orthorhombic calcium zinc oxide Ca$_{5}$ZnO$_{6}$ [Amm2] was studied in DFT-HSE06, where its theoretical E$_{gap}$ equals 3.47 eV.
Within DFT-PBE, LiZn2InTe4 [I-42m] (at 0.5 GPa) is found to have a cell volume per atom of 31.1 Å3/atom.
hexagonal WPF [P$\bar{6}$m2] (under an applied pressure of 2 GPa) was studied in PBE+D3(BJ), where its unit-cell edge length a equals 2.800 angstrom, its c equals 12.59 angstrom, its crystal density equals 9.080 g/cm³, its ⟨d$_{NN}$⟩ equals 2.409 angstrom, its shortest P–X distance (X in the first shell) equals 2.518 angstrom and its maximum first-shell P–neighbour separation r$_{max}$ equals 2.800 angstrom.
Within GW (G₀W₀@PBE), Mg3SeTe2 [P-6m2] is found to have a theoretical direct band gap of 2.057 eV.